Task: estimate the r²SCAN+rVV10 result for AlGeSe in P-3m1.
Answer: modulus of rigidity 23 GPa and Young's modulus E 58 GPa

Q: What does r²SCAN give for Sc2HfSi in P6_3/mmc?
A: The largest local moment is 0.49 Bohr magnetons, the μ_0M_s is 0.35 T, the magnitude of the spin polarisation P at the Fermi energy is 36 % and the magnetic energy difference ΔE = E_other − E_FM (lowest-energy other order) is 5 meV per magnetic atom.

Q: What does r²SCAN+U+rVV10 give for AgVNO5 in C2 (spin-unpolarized)?
A: The cell volume per atom is 12.3 Å^3/atom.

Q: What does r²SCAN+rVV10 give for AgAu4Zn2Al in P4/mmm?
A: The formation energy from the elements is -0.21 eV atom⁻¹.

Q: What does HSE06 give for LaCuRe2O6 in R32?
A: The magnetic moment is 0.00 μB/atom.

Task: estimate the r²SCAN result for Ga7Al4As11 in P3m1.
Answer: formation energy from the elements -0.52 eV atom⁻¹

Q: What does r²SCAN+U give for Cs3FeI3Br2F in P1?
A: The calculated density is 3.66 g/cc and the energy relative to the most stable decomposition products is 66 meV atom⁻¹.

Q: What does r²SCAN give for NaBH4 in P4_2/nmc?
A: The formation energy from the elements is -0.38 eV atom⁻¹.
In experiments on NaBH4 (Fm-3m), the formation enthalpy is -191 kJ/mol.